{"compound": "MgLa2VO6(11-20) surface", "space_group": "#148", "system": "8.3 Å film", "method": "HSE06", "magnetization M [μB per atom]": 0.10}
{"compound": "alpha-cristobalite silicon dioxide(001) surface", "system": "5.3 Å film", "experimental value": "SiO2 (amorphous): mean surface energy = 0.26 J/m² (296 K, total surface energy, anhydrous, heat of solution)", "method": "HSE06", "surface energy γ [J/m2]": 2.14}
{"compound": "TiRhPtZn", "space_group": "#119", "method": "HSE06", "near-Fermi-level density of states (DOS, window half-width ≈ 0.2 eV) [states/eV per atom]": 0.275, "mean Fermi velocity ⟨vF⟩ [10⁵ m/s]": 7.331}
{"compound": "La2Cu3Ga", "space_group": "#69", "system": "substitutional palladium on the copper site (Pd_Cu) (site 2 of 2), 16.7% Pd", "method": "vdW-DF2", "near-Fermi-level density of states (DOS, window half-width ≈ 0.4 eV) [states/eV per atom]": 0.804}
{"compound": "ScAuSn", "system": "(10-10) film, about 8 Å thick (on the ordered crystal's own axes), with Cu for the outermost Au", "method": "PBEsol", "avg. NN distance rNN [angstrom]": 2.664, "vertical distance between the top and bottom atoms [angstrom]": 6.639, "nearest-neighbor distance between a substituted site and the rest of the film [angstrom]": 2.525}
{"compound": "Au6Cu7", "space_group": "R-3m", "method": "PBEsol", "K0 [GPa]": 165}
{"compound": "Ga3AlP2Sb2(11-20) surface", "space_group": "#156", "system": "10.2 Å film", "method": "PBEsol", "electron affinity χ [eV]": 4.03}
{"compound": "LaPd7As2", "space_group": "#139", "method": "MACE-MPA-0 (machine-learned potential)", "modulus of rigidity (Hill average) [GPa]": 30.37, "isotropic Young's modulus in the Voigt–Reuss–Hill (VRH) scheme [GPa]": 83.58, "elastic stiffness coefficient c11 [GPa]": 146.1, "elastic stiffness coefficient c12 [GPa]": 88.34, "elastic stiffness coefficient c13 [GPa]": 93.83, "elastic stiffness coefficient c33 [GPa]": 168.9}
{"compound": "Ti2RuB2", "space_group": "#127", "method": "PBEsol", "near-Fermi-level density of states (DOS, window half-width ≈ 0.2 eV) [states/eV per atom]": 0.207}
{"compound": "Ta2Rh2In(001) surface", "space_group": "#139", "system": "8.4 Å film", "method": "LDA", "remark": "doubtful: it includes the strain energy of another functional's geometry", "surface energy γ [J/m2]": 4.02}
{"compound": "VSn", "system": "(10-11)-oriented film, about 8 Å thick, with Pb for the outermost Sn", "method": "PBEsol", "E_vac − EF [eV]": 4.41}
{"compound": "baddeleyite-type titania", "system": "substitutional yttrium on the titanium site (Y_Ti), 25% Y", "method": "PBEsol", "cell length a [angstrom]": 4.944, "lattice constant b [angstrom]": 5.026, "length of lattice vector c [angstrom]": 5.226, "average distance from the dopant site to its 7 nearest neighbors [angstrom]": 2.305, "lattice volume change on a per-atom basis [%]": 11.77}